First-principles data

[DFT (PBEsol)] MoSi₃C₄ (P4̄3m, cubic) (remark: not the ground state; doubtful): magnetization M = 0.13 Bohr magnetons per atom
[DFT (r2SCAN)] Co₂PdNi₂ (I4mm, tetragonal): magnetization M = 1.10 Bohr magnetons per atom
[DFT (r2SCAN)] NaFeO2 (R-3m), (11-20) surface, 8.6 Å film: magnetization M = 1.08 Bohr magnetons per atom
[DFT (PBE)] cobalt (Co) (Cmcm, orthorhombic): magnetization M = 1.60 Bohr magnetons per atom [measured: Co (hexagonal): saturation moment per atom 1.715 μB (saturation moment at 0 K)]